Simulation summary

- methyl-terminated amorphous SiO2 with residual OH (2.8 Si-CH3 and 1.4 OH per nm²), a model of SiOCH, reaction AsH3 → AsH2* + H* (with the H going to the surface's O, opening one of the surface's Si-O bonds), 1.45 nm² cell, gas at 10 Pa: transition-state theory on ωB97M-V//r2SCAN+rVV10 (remark: r2SCAN+rVV10 missed its lab check on sticking probabilities; a lower path may exist; one patch of a glass that a learned potential made; the slab may have a lower form; with estimated vibrations) log10[k(250 °C)/s⁻¹] for the adsorbed precursor state reacting -15.6